At the TPSS level, a (11-20)-oriented surface of Sc2CSe (space group R3m, #160) (d_slab = 5.6 Å) (remark: doubtful: it includes the strain energy of another functional's geometry) shows an E_surf of 0.75 J/m2. At the DFT-LDA level, a (100)-oriented surface of Pt7ZnSi2 (space group I4/mmm, #139) (d_slab = 7.9 Å) shows a vacuum work function of 5.20 eV.